First-principles data

Calculations on the aqueous-phase conversion of [Sn(OH)5(H2O)]⁻ to [Sn(OH)6]²⁻ with release of H⁺ with ωB97M-V/SMD//B3LYP-D4 with 12 explicit outer waters (remark: this method missed its lab check; the method's mean absolute error on like measurements is 1.6 log units) yield a pKa (25 °C) of 8.8 and a ΔG°_rxn(25 °C) of 50.4 kJ mol⁻¹.
Calculations on interstitial O next to interstitial O in alpha-Al2O3 in R-3c (charge 0, C2 symmetry, local vibrational mode: the 2nd highest of 4 found about its light atoms, shared by the defect's O and O) with HSE06 at r2SCAN's lattice (remark: its lab check passed, but had no case like this; the structure may be metastable in r2SCAN) yield a harmonic vibrational frequency of 1361 cm⁻¹.
With r2SCAN+rVV10, we obtain for a metal-ferroelectric-metal stack of (001)-oriented P4mm PbTiO3 and Pt(001) electrodes at zero bias (17 cation planes thick, ending in PbO, fcc Pt strained to fit the film, abrupt single-domain model, with La in place of all the outermost cations at its top interface, polarized away from the top interface, planes counted from the interface that the polarization points away from) (remark: not checked against measurements) a layer-averaged cation Bader charge (cation layer 7) of 1.43 e, a layer-averaged cation Bader charge (cation layer 8) of 2.29 e, a layer-averaged cation Bader charge (cation layer 9) of 1.43 e, a layer-averaged cation Bader charge (cation layer 10) of 2.29 e, a layer-averaged cation Bader charge (cation layer 11) of 1.43 e and a layer-averaged cation Bader charge (cation layer 12) of 2.29 e.
With RPBE//rev-vdW-DF2, we obtain for the reaction Al(iPr-amd)(C2H5)* → Al(iPr-amd)* + C2H5* on Al/Co-terminated CoAl(110) (iPr-amd: N,N'-diisopropylacetamidinate) (remark: this method puts whole depositions too far uphill) a reaction energy E_rxn, non-interacting separate adsorbates of -0.67 eV.
With DD-PBE0 on HSE06 geometries, we obtain for Cl on C's site next to a vacancy of Si in 4H-SiC in P63mc (4H polytype, charge 0, spin 1/2, on the hexagonal site of C and the quasi-cubic site of Si, about C1 symmetry, nucleus: Si with 4 C at 1.84 to 1.90 Å, 1.84 Å from the atom with the most spin, the higher in isotropic coupling's size of 2 such) an atomic spin population (Voronoi partitioning) of 0.004 electrons.
With HSE06 on r2SCAN+rVV10 geometries, we obtain for polar orthorhombic HfO2 with Ce substituting for 37.5% of the cations (stress-free, one quasi-random Hf20Ce12O64 cell, uniform polarization reversal with oxygen crossing the cation planes, through Pbcm) (remark: not checked against measurements; the polar phase is strongly distorted) a ferroelectric switching barrier of 178.5 meV per formula unit.
With r2SCAN-D4//ωB97X-D3(BJ), we obtain for the gas-phase dissociative electron attachment e⁻ + GaCl2(dmae) → GaCl(dmae)⁻ + Cl (dmae: 2-dimethylaminoethoxo) (remark: not checked against measurements) a 0 K thermochemical threshold energy of 2.64 eV.
Calculations on the gas-phase addition MoOCl4 + HCl → Mo(OH)Cl5 with ωB97X-D3(BJ) yield an entropy of the singlet transition state relative to the separated reactants at 298 K and 1 bar of -143.4 J/(mol K) and a ZPVE term in the enthalpy barrier for the singlet channel with respect to infinitely separated reactants of 0.1 kJ mol⁻¹.
Calculations on a C_i-In_Si pair in silicon (Si) (charge 0, spin 1/2, about Cs symmetry, nucleus: In with 5 Si at 2.54 to 3.02 Å, part of the defect, 3.92 Å from the atom with the most spin) with PBEsol on HSE06 geometries (remark: sensitive to the k-mesh; rough, as it's sensitive to the k-mesh; the isotropic part lacks core polarization) yield a ¹¹⁵In isotropic hyperfine constant of -13.5 MHz and a ¹¹⁵In dipolar hyperfine coupling T (A∥ = A_iso + 2T) of -2.37 MHz.
With r2SCAN+rVV10, we obtain for H2S adsorbed on β-Si3N4(0001) with 6.0 Cl and 6.0 NH per nm² (coverage 0.67 per nm², intact) (remark: not checked against measurements) an adsorbate binding energy E_b (more negative = stronger binding) of -0.16 eV.
With harmonic transition-state theory on r2SCAN+rVV10//rev-vdW-DF2, we obtain for the splitting of surface-bound PH into adsorbed hydrogen and phosphorus atoms on Ni/Si-terminated NiSi(111) (remark: the same calculation in rev-vdW-DF2 missed its lab check on barriers) a log10 k_fwd (s⁻¹) at 200 °C of 11.2, a log10 k_fwd (s⁻¹) at 300 °C of 11.6, a log10 k_fwd (s⁻¹) at 400 °C of 11.9 and a common logarithm of the rate constant of the back reaction in s⁻¹ per site, at 300 °C and unit coverages of 3.8.
Calculations on gaseous Ru(CO)(CNMe) (name: carbonyl(methyl isocyanide)ruthenium) with ωB97M-V without VV10//ωB97X-D3(BJ) (remark: not checked against measurements; a ground state's spin is unsure) yield a mean static electronic polarisability of 14.6 Å³.
With one-shot HSE06 on r2SCAN+rVV10 orbitals and geometries, we obtain for a free-standing ZrO2 slab (parent phase: polar orthorhombic Pca21, orientation: (111), cation layers: 8) (polar axis c, in-plane lattice relaxed, with areas as cut, bare) (remark: this method missed its lab check; the k-mesh can miss a band edge) an ionization energy (IE) from the bulk VBM at the face with positive polarization charge of 6.81 eV and a depth of the bulk valence band maximum below the vacuum level of the negative polar face of 9.51 eV.
With DFT (LDA), we obtain for w-GaN:La with La at 16.7% of cation sites ((0001) film at 0% biaxial strain, one quasi-random Ga40La8N48 cell, single domain) (remark: not checked against measurements) an e33 of 1.04 C m⁻², an e31 of -0.58 C m⁻², an e15 of -0.49 C m⁻² and a piezoelectric modulus e31,f of a laterally clamped film of -0.97 C m⁻².
With binary-encounter-Bethe (BEB) theory on Hartree-Fock orbitals with an ωB97M-V threshold, we obtain for gaseous NEt (name: ethylnitrene) (remark: not checked against measurements) an electron impact energy at maximum σ_ion of 80 eV.
Calculations on Al_i in gallium arsenide (GaAs) (charge +1, no free-carrier scattering, 1e20 defects/cm³) with r2SCAN + T-matrix and Boltzmann transport (remark: this method missed its lab check on dopants that give free carriers; the defect's scattering is probably a little low) yield a phonon thermal conductivity at 200 K of 31.0 W/(m·K), a phonon thermal conductivity at 400 K of 17.9 W/(m·K) and a phonon thermal conductivity at 600 K of 12.7 W/(m·K).